First-principles data

wurtzite GaN (P63mc), Pt on Ga's site, charge +1, spin 1, about Cs symmetry, nucleus: Ga with 4 N at 1.94 to 1.95 Å, 3.28 Å from the atom with the most spin, mean of 2 alike by HSE06 (remark: the ground state is unsure; rough, as it's sensitive to the k-mesh; the isotropic part lacks core polarization) → isotropic ⁶⁹Ga hyperfine coupling a -10.7 MHz, axial ⁶⁹Ga hyperfine coupling b (A∥ = a + 2b) 1.15 MHz